When a pair made of an Al dopant on a Si site and a C vacancy in 4H-SiC (space group P6$_{3}$mc) (4H polytype, charge -1, on the C site with 4 Si at 1.88 to 1.90 Å and the Si site with 4 C at 1.88 to 1.89 Å, atom: Si with 3 C at 1.88 to 1.94 Å, 1.9 Å from the defect) is calculated with HSE06 ΔSCF on r²SCAN geometries (remark: such values missed their lab check; the ground state's spin is unsure; the frozen core may make Si's shifts 10 to 20% too large), the core-level Si 2p binding-energy shift (relative to the same site in the perfect crystal) is -1.50 eV and the core-level Si 2p binding-energy shift (relative to the mean over Si's sites in the perfect crystal) is -1.48 eV.
We ran LAK ΔSCF on r²SCAN geometries on a Zn atom (neighbours O at 1.89, 1.98, 1.99 and 2.20 Å; nearest metal Ga at 2.82 Å; 2.29 Å from the defect) at an O vacancy (charge +2; the missing O was bonded to 2 Ga and 1 Zn; nearest metals Ga at 1.7 Å, Ga at 2.0 Å, Zn at 2.3 Å, Ga at 2.6 Å and Ga at 2.7 Å) in a-GaZnO (Ga:Zn = 1:1) (remark: not checked against measurements; a learned potential made the glass; without the cell's charged background, about 0.2 eV higher per unit of positive charge) and found that its core-level Zn 2p binding-energy shift (relative to its element's mean in the defect-free film) is 0.99 eV.
When the reaction 1/2 I2(g) → I(surface) on I-adsorbed Ru(10$\bar{1}$0) (θ = 4.4 I/nm², initially adsorbate-free surface) (0.92 nm² cell) is calculated with RPBE//r²SCAN+rVV10 (remark: r2SCAN+rVV10 missed its lab check; r2SCAN+rVV10's magnetism here may be an artefact), the mean reaction energy (from zero up to this coverage) is -1.90 eV and the mean reaction energy (from 2.2 per nm² up to this coverage) is -1.91 eV.
When a shorted capacitor of polar (Pca21) Hf0.5Zr0.5O2 (111) between Rh(111) electrodes (6 cation planes thick, ordered alloy, fcc Rh strained to fit the film, abrupt single-domain model, polarization counted from cubic fluorite, with 1/2 H added for each outermost cation at its top interface, at the top electrode) is calculated with PBEsol on r²SCAN+rVV10 geometries (remark: the same calculation in r2SCAN+rVV10 missed its lab check; includes any change in the interface's bonding), the change in the electron barrier on polarization switching (pointing away from the electrode minus toward it) is 0.00 eV.
We ran PBE0-D3(BJ) on r²SCAN+rVV10 geometries on one H2 molecule in a-SnO$_{2}$ (at one cell's lowest site, centred 2.7 Å from the nearest atom of the undisturbed glass, closest contact H to O 2.45 Å) (remark: not checked against measurements; a learned potential made the glass; for the intact gas, which may also react with the glass) and found that its solution energy (from the free gas, negative if bound) is -0.18 eV.
When the reaction WH2Cp2(g) + 20 N2O(g) → W(s) + 10 CO2(g) + 6 H2(g) + 20 N2(g) is calculated with ωB97M(2) with measured sublimation enthalpies (remark: the same calculation in ωB97M-V missed its lab check), the reaction enthalpy at 298 K is -59.99 eV.
We ran r²SCAN with HSE06 band edges on a P dopant on a F site in rhombohedral YOF (space group R$\bar{3}$m) (in the growth that favours it most, with chemical potentials relative to the elements of -0.05 eV for P and -4.93 eV for F) (remark: an unsure finite-size correction; not checked against measurements) and found that its formation energy with Fermi level in mid gap is 4.74 eV.
When initially bare α-quartz SiO2(0001), closed by siloxane bridges, after replacing 4.9 O per nm² by S (1.44 nm² cell) is calculated with r²SCAN+rVV10, the shift of the vacuum level from the unmodified surface (against the potential deep in the slab) is 0.01 eV.
We ran HSE on an O vacancy near the Al$_{2}$O$_{3}$/In-terminated InAs(001) interface (0.2 Å into the InAs from interface 2, the lower cation-terminated (001) face of InAs against Al2O3, at a site bonded to 1 Al + 2 In, Fermi level at the VBM of InAs, against O2 molecules) (remark: one site in one model; not checked against measurements) and found that its formation energy (charge 0) is 2.89 eV.
We ran binary-encounter-Bethe (BEB) theory on G0W0 levels//ωB97X-D3(BJ) on gaseous BCl2(iPr-amd) (name: dichloro(N,N'-diisopropylacetamidinato)borane) (remark: not checked against measurements) and found that its total electron-impact ionization cross section at 10 eV is 0.194 Å², its total electron-impact ionization cross section at 12 eV is 1.27 Å², its total electron-impact ionization cross section at 15 eV is 4.79 Å², its total electron-impact ionization cross section at 20 eV is 12.8 Å², its total electron-impact ionization cross section at 30 eV is 24.3 Å² and its total electron-impact ionization cross section at 50 eV is 33.7 Å².
We ran rev-vdW-DF2 on the reaction Ni(iPr-amd)2* + H* → Ni(iPr-amd)* + HiPr-amd* on Ni/Si-terminated NiSi(010) (axes b < a < c) (HiPr-amd: N,N'-diisopropylacetamidine, iPr-amd: N,N'-diisopropylacetamidinate) (remark: this method puts whole depositions too far uphill; the surface itself rearranges) and found that its reaction energy (each species adsorbed separately) is -2.43 eV.
We ran r²SCAN ΔSCF on r²SCAN+rVV10 geometries on an F atom (in ClF2; bonded to Cl) of reacted ClF3 (split into ClF2 (on Hf and O) and F (on Hf)) on monoclinic HfO$_{2}$(001) hydroxylated to 7.6 bridged OH groups/nm² (coverage 0.95 per nm²) (remark: not checked against measurements; other products may be lower; less sure, as electrons probably drifted into a level that the hole pulls down) and found that its core-level F 1s binding-energy shift (relative to F bonded to Cl in gaseous ClF3, a mean over 3 such atoms) is -1.81 eV and its final-state (screening) part of the F 1s shift (relative to F bonded to Cl in gaseous ClF3, a mean over 3 such atoms) is -1.99 eV.
We ran r²SCAN+rVV10 on Ni₁ on 3% biaxially strained (tensile) monolayer WS$_{2}$ and found that its distance to the nearest S atom (at its lowest site) is 2.12 Å, its height above the clean surface's outermost atom (at its lowest site) is 0.92 Å, its Bader charge (at its lowest site) is 0.38 e and its magnitude of its Hirshfeld spin moment (at its lowest site) is 0.00 μB.
When a pair made of a Ge dopant on an Y site and an O vacancy in cubic Y$_{2}$O$_{3}$ (space group Ia$\bar{3}$) (charge -2, spin 1/2, on the Y site with 6 O at a mean 2.28 Å, about C1 symmetry, nucleus: O with 3 Y at 2.11 to 2.19 Å, 3.3 Å from the atom with the most spin) is calculated with HSE, the principal ¹⁷O hyperfine value (smallest in size) is -7.54 MHz, the principal ¹⁷O hyperfine value (middle in size) is -7.62 MHz, the principal ¹⁷O hyperfine value (largest in size) is -15.6 MHz and the core-polarization part of the isotropic ¹⁷O hyperfine coupling is 2.02 MHz.
When a layer of adsorbed OH on the Al/Cu-terminated (001) facet of η2-CuAl (lattice axes ordered b < c < a) (1.23 nm² cell) is calculated with r²SCAN+rVV10//rev-vdW-DF2 (remark: not checked against measurements; the surface itself rearranges; at best metastable in rev-vdW-DF2; may be far too high, as forms that rebuild the surface were set aside), the mean formation energy per adsorbate (13.0 per nm², against H2O(g) and H2(g)) is -1.31 eV.
We ran HSE on an O atom (bonded to 1 O at 1.45 Å, 1 Si at 1.75 Å and 1 Hf at 2.33 Å; bonded to the added O; 1.7 Å into the amorphous SiO2 from the interface) at interstitial O (charge 0; 2.2 Å into the amorphous SiO2 from the interface) in a stack of a-HfO$_{2}$ on a-SiO$_{2}$ (remark: one small model of the interface) and found that its intrinsic-atomic-orbital (IAO) charge of O (ground state) is -0.45 e.
When a pair made of a C dopant on an O site and a La dopant on a Zr site in monoclinic ZrO$_{2}$ (space group P2$_{1}$/c) (charge 0, spin 1/2, on the O site with 4 Zr at a mean 2.21 Å, about C1 symmetry, nucleus: Zr with 6 O at 2.03 to 2.22 Å and 1 C at 2.54 Å, 2.54 Å from the atom with the most spin) is calculated with PBEsol on HSE06 geometries, the quadrupole coupling eQVzz/h of ⁹¹Zr is -31.1 MHz and the net spin on the atom (in its Voronoi cell) is 0.060 electrons.
When N$_{2}$O* → N$_{2}$* + O* on Mo(110) precovered with 10.7 O/nm² (1.12 nm² cell) is calculated with harmonic transition-state theory on rev-vdW-DF2 (remark: this method missed its lab check on clean surfaces' barriers; the layer rearranges into a higher form than its reference, and a lower one may exist; an adsorbed state may be short-lived; it may split as it lands; the layer has a lower arrangement that the search missed), the log10 of the forward rate constant in s⁻¹ (200 °C) is 12.1, the log10 of the forward rate constant in s⁻¹ (300 °C) is 12.3 and the log10 of the forward rate constant in s⁻¹ (400 °C) is 12.4.
When a Ga dopant on a Ta site in Aurivillius-phase SrBi$_{2}$Ta$_{2}$O$_{9}$ (space group Cmc2$_{1}$) is calculated with r²SCAN (remark: this charge state isn't settled), the local moment on the Ga atom (charge +1, in its PAW sphere) is -0.01 μB.
When the reaction Me* + H* → CH4 (ligand's removal by adsorbed hydrogen; following CH4 → Me* + H*) on adsorbate-free Pt(111) (1.07 nm² cell) is calculated with transition-state theory on r²SCAN+rVV10 (remark: not checked against measurements; its electronic state is in doubt), the log10 of the rate constant of crossing the barrier in s⁻¹ (100 °C) is 1.5, the log10 of the rate constant of crossing the barrier in s⁻¹ (200 °C) is 4.0, the log10 of the rate constant of crossing the barrier in s⁻¹ (300 °C) is 5.6 and the log10 of the rate constant of crossing the barrier in s⁻¹ (400 °C) is 6.8.
When a Zn atom (bonded to 4 O; 3.11 Å from the defect) at an O vacancy holding one H (charge +1; as H on metal; the missing O was bonded to 4 In; nearest metals In at 2.1 Å, In at 2.3 Å, In at 2.3 Å, In at 2.5 Å and In at 3.1 Å) in amorphous In-Ga-Zn oxide (In:Ga:Zn = 3:1:1) is calculated with r²SCAN (remark: such values missed their lab check; a learned potential made the glass), the quadrupole coupling C_Q of ⁶⁷Zn is 14.7 MHz and the field-gradient asymmetry η is 0.66.
When a pair made of a N dopant on an O site and a H interstitial defect in hexagonal La$_{2}$O$_{3}$ (space group P$\bar{3}$m1) (charge -1, spin 1/2, on the O site with 6 La at a mean 2.73 Å, about C3v symmetry, nucleus: O with 4 La at 2.33 to 2.42 Å, 3.82 Å from the atom with the most spin, mean of 3 alike) is calculated with r²SCAN on HSE06 geometries (remark: this charge is never the stable one; in a test radical the isotropic part was over 25% off the all-electron value), the isotropic ¹⁷O hyperfine coupling a is -2.03 MHz and the axial ¹⁷O hyperfine coupling b (A∥ = a + 2b) is -2.43 MHz.
We ran RPBE on rescaled r²SCAN geometries on an unsupported Ø 1.27 nm nanowire with [110] axial orientation, made of TaC (space group Fm$\bar{3}$m) (36 atoms per repeat, as Ta18C18) (remark: not checked against measurements) and found that its excess energy over the bulk crystal (0 K) is 0.629 eV/atom and its excess energy per nominal surface area (0 K) is 2.84 J/m².
When 4H-SiC (P63mc) with In on 0.781% of the Si sites (3.8×10²⁰ cm⁻³) (periodic array of neutral dopants, site beside 4 C (hexagonal), at the undoped r2SCAN lattice, site symmetry 3m) is calculated with r²SCAN (remark: not checked against measurements; another form is close in energy, and other methods may prefer it), the mean nearest-neighbor distance of In is 2.126 Å, the shortest nearest-neighbor distance of In is 2.113 Å, the longest nearest-neighbor distance of In is 2.130 Å, the displacement of In from the lattice site is 0.02 Å, the magnetic moment per dopant is 0.44 μB and the mean nearest-neighbor distance of the replaced atom in the undoped host is 1.888 Å.
When an isolated Zn adatom at the B-type step (triangular microfacet) on Rh(111) is calculated with transition-state theory on PBEsol (remark: the same calculation in r2SCAN+rVV10 missed its lab check on barriers), the rate per path of hopping along the step's foot (25 °C) is 1.4e+06 s⁻¹, the rate per path of hopping along the step's foot (100 °C) is 2.4e+07 s⁻¹, the rate per path of hopping along the step's foot (250 °C) is 6.3e+08 s⁻¹ and the rate per path of hopping along the step's foot (400 °C) is 3.8e+09 s⁻¹.
We ran PBEsol ΔSCF on r²SCAN geometries on a pair made of a Li dopant on a Zn site and a Se vacancy in cubic ZnSe (charge +1, atom: Zn with 3 Se at 2.37 to 2.38 Å, 3.1 Å from the defect) (remark: such values missed their lab check, which had only other elements) and found that its core-level Zn 2p binding-energy shift (relative to the perfect crystal) is 0.87 eV.
When the etch step (*Si)SiCl3 + Br(g) → *Si• + SiBrCl3(g) (Br• breaking the last Si-Si back bond; once the site has reacted with 2 Cl2) on dimer-reconstructed Si(100)-(2×1) surface with each dimer atom capped by one Cl (1.18 nm² cell) is calculated with transition-state theory on rev-vdW-DF2//r²SCAN+rVV10 (remark: r2SCAN+rVV10 missed its lab check on barriers; a lower path may exist; includes the strain of a crowded layer; semilocal DFT tends to lower or remove radicals' barriers; without the halogen atom's spin-orbit coupling), the log10 of the rate of crossing the barrier in s⁻¹ (from the gas at 1 Torr, per free site, 25 °C) is 2.5, the log10 of the rate of crossing the barrier in s⁻¹ (from the gas at 1 Torr, per free site, 250 °C) is 3.2 and the log10 of the rate of crossing the barrier in s⁻¹ (from the gas at 1 Torr, per free site, 600 °C) is 3.7.
We ran DD-PBE0 on HSE06 geometries on Fe on Ga's site next to Mg on Ga's site in wurtzite GaN (space group P63mc) (charge -1, spin 5/2, about Cs symmetry) and found that its net spin on all the Fe atoms is 4.05 electrons, its net spin on all the Ga atoms is 0.12 electrons, its net spin on all the Mg atoms is 0.01 electrons and its net spin on all the N atoms is 0.82 electrons.
When a C atom (in a molecule with no bond to the surface; bonded to 3 C and Ru; one of 3 alike) of intact adsorbed (2,4-dimethylpentadienyl)(ethylcyclopentadienyl)ruthenium on hydroxylated α-Al2O3(0001), with 15.3 bridging OH per nm² (coverage 0.73 per nm²) is calculated with r²SCAN+rVV10, the shortest bond length C-C is 1.42 Å, the longest bond length C-C is 1.50 Å, the bond length C-Ru is 2.16 Å and the height above the adsorbate-free surface's top heavy atom is 4.2 Å.
When an O atom (neighbours Ga at 1.81 Å (which has 4 O), Ga at 1.83 Å (4 O), Zn at 2.05 Å (5 O)) in a-GaZnO (Ga:Zn = 2:1) (defect-free, quenched sample 2, 1 eV broadening, energy scale calibrated to ZnO's measured peak) is calculated with LAK with a full core hole on r²SCAN geometries (remark: not checked against measurements; a learned potential made the glass), the peak cross-section of the O K-edge absorption (1st of 3 peaks) is 1.02 Mb, the peak cross-section of the O K-edge absorption (2nd of 3 peaks) is 1.00 Mb and the peak cross-section of the O K-edge absorption (3rd of 3 peaks) is 0.64 Mb.
We ran r²SCAN+rVV10 on an unsupported (001) nanosheet comprising 6 cationic layers of orthorhombic Pca21-Hf$_{0.5}$Zr$_{0.5}$O$_{2}$ (polar axis c, Hf and Zr in alternate planes, 1×2 cell, with 2 × (OH⁻ added on the positive face and H⁺ added on the negative face), doped with 1 Zn for Hf and 1 O vacancy per 53 Å² cell, dopants in the outermost cation layer at the polarization's negative face) (remark: not checked against measurements; includes a lasting rearrangement of the host) and found that its mean effective coordination number of Zn is 3.9, its mean bond length of Zn is 1.979 Å, its mean Bader charge of Zn is 1.31 e, its shortest distance from Zn to O vacancy is 2.43 Å and its mean change in the bond vectors far from the dopants is 0.01 Å.
We ran TASK on an O vacancy with added N near the interface of orthorhombic Hf0.5Zr0.5O2(100) on amorphous Al2O3 (0.7 Å into the amorphous Al2O3 from interface 1) (remark: one site in one model; a metastable level in HSE06; the defect moves or rebonds away from this site; includes a wider rearrangement of the stack; the same calculation in HSE06 missed its lab check) and found that its transition level above valence band of orthorhombic Hf0.5Zr0.5O2 (+1/0) is 2.05 eV.